HSE06 (partly with r2SCAN force constants) + T-matrix and Boltzmann transport predicts that Sb$_{\mathrm{C}}$ in 4H-SiC (4H polytype, hexagonal (h) C site, charge +1, no free-carrier scattering, 1e20 defects/cm³) (remark: the same calculation in r2SCAN missed its lab check on dopants that give free carriers; the defect's scattering is probably a little low; from a small supercell, whose images affect the defect strongly) has an average phonon-defect scattering rate at 2 THz of 1.9 ns⁻¹, an average phonon-defect scattering rate at 3 THz of 25 ns⁻¹, an average phonon-defect scattering rate at 4 THz of 620 ns⁻¹, an average phonon-defect scattering rate at 6 THz of 81 ns⁻¹, an average phonon-defect scattering rate at 8 THz of 120 ns⁻¹ and an average phonon-defect scattering rate at 12 THz of 110 ns⁻¹.